Task: estimate the rev-vdW-DF2 result for Ga4Ge4TeS3 (Pm).
Answer: mixing energy relative to GaGeTe and GaGeS in the R-3m structure 8.430 meV per atom

Q: What does HSE06+D3(BJ) give for Ga2Ge2TeS (P2/m) (remark: doubtful: it includes the strain energy of another functional's geometry)?
A: The mixing energy relative to GaGeTe and GaGeS in the R-3m structure is -15.72 meV per atom.